DFT results

| Formula | Theory | Result |
|---|---|---|
| P63/mmc BN(0001) on P42/ncm AuI(001) | r2SCAN+rVV10 with HSE06 band edges | VBM of BN relative to AuI -1.71 eV; CBM of BN relative to AuI 1.71 eV |
| zinc phosphide (100) [P4_2/nmc] covered by lithium bromide (100) [Fm-3m], fit 2 | r2SCAN+rVV10 with HSE06 band edges | VBM of LiBr relative to Zn3P2 -3.10 eV; CBM of LiBr relative to Zn3P2 1.87 eV |